the 180° wall between polar domains on the (11-20) plane of wurtzite Al0.500Sc0.250Y0.250N ((11-20) armchair IDB, one 240-site random-alloy cell) was studied in PBEsol on r2SCAN+rVV10 geometries (remark: not checked against measurements), where its wall energy equals 154 mJ/m² and its mean barrier for the wall to move one step, held flat equals 111 mJ/m². Within r2SCAN with semicore states, a Ga atom (bonded to 4 O at 1.81 to 1.89 Å) in low-density non-crystalline InGaZnO4 (mass density 5.24 g/cm³) (non-defective cell, melt-quench realization 5) (remark: such values missed their lab check; a learned potential made the glass) is found to have a quadrupole coupling C_Q of ⁷¹Ga of 12.9 MHz. Within RPBE//rev-vdW-DF2, Ru(cyclo[CCH2CH2CHCHCH2CH2CH]) adspecies on the (0001) surface of ruthenium (remark: the same calculation in rev-vdW-DF2 missed its lab check) is found to have a formation energy (against Ru(s), CH4(g) and H2(g)) of 10.17 eV. Within one-shot HSE06 on r2SCAN+rVV10 orbitals and geometries, a free-standing (112) slab of tetragonal (P42/nmc) ZrO2 with 8 cation layers (indices based on a 3.6 × 3.6 × 5.2 Å unit cell, +3% in-plane biaxial strain, no adsorbates) (remark: not checked against measurements; it may have no barrier to the lower form; only metastable; the k-mesh can miss a band edge) is found to have an electron affinity (from the bulk band edge, mean of both faces) of 1.23 eV. polar orthorhombic (Pca21) ZrO2 with Y on 6.25% of the cation sites, Ce on 3.12% of the cation sites and compensating vacancies on 1.56% of the O sites (stress-free, one quasi-random Zr29Y2CeO63 cell, uniform polarization reversal with the polar and spacer layers swapping roles) was studied in HSE06 on r2SCAN+rVV10 geometries, where its computed band gap (at the transition state) equals 3.81 eV. the gas-phase dissociative ionization e⁻ + 1-C6H12 → CH2CHCH2CH2 + C2H5⁺ + 2 e⁻ (parent molecule: 1-hexene) was studied in r2SCAN-D4//ωB97X-D3(BJ), where its thermochemical threshold energy at 0 K equals 11.60 eV. Within hybrid DFT (HSE06), In_Hf in m-hafnium dioxide (in the q = -1 charge state) is found to have a distance from In to O (the 4th nearest O) of 2.21 Å, a stretching force constant between In and O (the 4th nearest O) of 3.3 eV/Å², a distance from In to O (the 5th nearest O) of 2.24 Å, a stretching force constant between In and O (the 5th nearest O) of 2.3 eV/Å², a distance from In to O (the 6th nearest O) of 2.27 Å and a stretching force constant between In and O (the 6th nearest O) of 1.2 eV/Å². Within DFT (r2SCAN), V_Ga-Sn_Ga in wurtzite gallium mononitride (P6_3mc, hexagonal) (overall spin moment 2 μB when the defect charge is 0, 1 μB when it is -1) (remark: such values missed their lab check) is found to have a relaxation energy (charge 0, from the geometry of charge -1) of 0.41 eV, a Huang Rhys factor (charge 0, from the geometry of charge -1) of 9.5, an effective phonon energy (charge 0, along the 0/-1 configuration coordinate) of 34 meV, a relaxation energy (charge -1, from the geometry of charge 0) of 0.37 eV, a Huang Rhys factor (charge -1, from the geometry of charge 0) of 8.3 and an effective phonon energy (charge -1, along the 0/-1 configuration coordinate) of 34 meV. Within rev-vdW-DF2//r2SCAN+rVV10, the etch step H2O2(g) → H2O (near the surface, with no covalent bond to it) + O (on the site's own Si and its neighbour Ge), with the surface's Si-Ge (the named bond) parted (the first reaction of H2O2 near the Si-Ge dimer bond of (*Ge)2(*GeH)SiH; Ge in place of three of the site's Si neighbours) on (2×1)-reconstructed Si(100) carrying one H on every dimer atom (surface area of 1.18 nm² per cell) (remark: not checked against measurements) is found to have an adsorption energy before reaction (negative if bound) of -0.21 eV and a reaction energy (from the separated reactants to the product) of -4.47 eV. Within DLPNO-CCSD(T)/CBS//B3LYP-D4 plus ωB97M-V/SMD solvation, the aqueous reaction H2O2 + Ga(OH)2(AsH2)(H2O) → H2O + Ga(OH)2(OAsH2)(H2O) (undissociated molecules at 1 mol/L in pure water, no explicit solvent) (remark: checked against only a few measurements) is found to have a Gibbs energy of reaction at 25 °C of -316.4 kJ/mol. interfacial Cl in the coincidence cell of Cu(111) on Ta-terminated trigonal Ta2N(0001) (solute coverage 1 atom per 0.72 nm², 13:9 coincidence cell, 13.9° rotation, Ta2N strained -1.2% and -1.2%) was studied in DFT (r2SCAN) (remark: this method missed its lab check; an idealized interface, with no sites tried inside the Ta2N; the conductor would break within itself first), where its Rice-Wang change in the work of separation per solute atom (negative if embrittling) (solute on the Cu fracture surface) equals -3.48 eV and its change in the work of separation per area (solute on the Cu fracture surface) equals -0.77 J/m². In2Pd8Se (P4/mmm, tetragonal) (r2SCAN-optimized geometry) was studied in LAK + Boltzmann transport with a constant mean free path (remark: not checked against measurements), where its transverse orbital magnetoresistance Δρ/ρ (averaged over three axes, with field times mean free path at 100 T nm) equals 2.2 %, its transverse orbital magnetoresistance Δρ/ρ (averaged over three axes, with field times mean free path at 1000 T nm) equals 51 %, its longitudinal orbital magnetoresistance Δρ/ρ (averaged over three axes, with field times mean free path at 100 T nm) equals 0.66 % and its longitudinal orbital magnetoresistance Δρ/ρ (averaged over three axes, with field times mean free path at 1000 T nm) equals 13 %.